{"formula": "(101)-oriented alpha-cristobalite SiO₂ with 4.9 Q3 Si-OH surface sites per nm²", "case": "band of the bend of OH bonded to Si (mixed with the Si-O stretch of OH bonded to Si; motion of the slab's own bonds; the 4th highest in wavenumber of 6 such; one mode per cell) at the reacting site before the step Si-O-H* + HfCl4 → Si-O-HfCl3* + HCl (earlier: SiCl4 binds at O-H and loses Cl as HCl, then H2O replaces the grafted group's Cl with OH, releasing HCl (three times)), 1.6 nm² cell", "xc": "r2SCAN+rVV10", "remark": "not checked against measurements", "surface-normal component of the infrared intensity per cell [km/mol]": 0.3}